Simulation summary

Within r2SCAN+rVV10, the reaction O-SiMe3* + OH → O-SiMe2(OH)* + Me (ligand's substitution by a radical; following O-H* + SiMe3(NMe2) → O-SiMe3* + HNMe2; the grafted Si is bonded to one O of the surface) on α-cristobalite SiO2(101) with 4.9 single silanols per nm² (1.63 nm² cell) (remark: not checked against measurements; a barrierless path may exist; other bonds change too) is found to have an E_a from an intermediate of 1.18 eV.